Compound, Space group, System, Method, Remark, Result
"vacancy-compensated ZrO2:Y (space group Pca21, 12.5 at.% Y on a cation basis, 3.12% of O sites empty, dopants filling neighboring cation planes ⊥ c in turn)", -, Zr28Y4O62 cell at its equilibrium lattice parameters, DFT-PBEsol, the polar phase is strongly distorted, mean optical permittivity 5.32
clean (111) facet of Cu, -, "reaction [C6H13S]* + Hf(NMe2)4 → NMe2* + [C6H13S]Hf(NMe2)3 (Hf(NMe2)4 = tetrakis(dimethylamido)hafnium) at a full inhibitor layer of hexanethiol (bound by HexSH → C6H13S* + ½ H2; 6.1 per nm²), 1.48 nm² supercell, gas pressure 10 Pa", transition-state theory on rev-vdW-DF2//r²SCAN+rVV10, "not checked against measurements; a surface atom is drawn up, over an unknown barrier; an inhibitor lifts off the surface, over an unknown barrier; from a constrained structure, not a true saddle; with estimated vibrations", Arrhenius activation energy of the reaction from the adsorbed state (250 °C) 3.37 eV; log10 of the rate constant of the reaction from the adsorbed state in s⁻¹ (250 °C) -22.6; log10 of the reaction probability per collision (250 °C) -39.0
β-Si3N4(0001) with a mixed termination of 6.0 NH2 nm⁻² and 6.0 NH nm⁻², -, "etch step (*N)2(*NH)SiF + HF(g) → (*N)2SiF2···*NH2 (HF adding across the Si-N back bond (to *NH); biaxially strained by +2%), simulation cell of 1.56 nm²", HSE06-D3(BJ)//r²SCAN+rVV10 with a CCSD(T) cluster correction, not checked against measurements, adsorption energy before reaction (negative if bound) -0.43 eV; reaction energy (from the separated reactants to the product) 0.28 eV
zirconium diboride (ZrB2), P6/mmm, "Co solute, rich conditions defined by equilibrium with the elemental solids or by vacancy formation energies falling to zero, other intermetallic or compound phases disregarded", optB86b-vdW on r²SCAN geometries, not checked against measurements; may not be converged with the cell's size; this route is in doubt, "equilibrium activation energy of diffusion as an interstitial, from its most stable site (Zr-rich) 6.27 eV; equilibrium activation energy of diffusion as an interstitial, from its most stable site (B-rich) 5.94 eV"